DFT results

| formula | space group | theory | result |
|---|---|---|---|
| Na$_2$CdSiS$_4$ | I$\bar{4}$2m | r²SCAN | STH binding energy 0.04 eV; separation between the STH level and the top of the valence band 0.70 eV |
| BeWO4 | F-43m | r²SCAN | STH binding energy 0.41 eV; separation between the STH level and the top of the valence band 0.99 eV |
| Lu$_2$SiO$_4$(SO$_4$) | I$\bar{4}$m2 | r²SCAN | STH binding energy 0.54 eV; separation between the STH level and the top of the valence band 1.71 eV; energy level above the VBM of a hole self-trapped on O 1.71 eV |
| Mg9S8Cl14 | P-1 | r²SCAN | STH binding energy 1.15 eV; separation between the STH level and the top of the valence band 1.98 eV |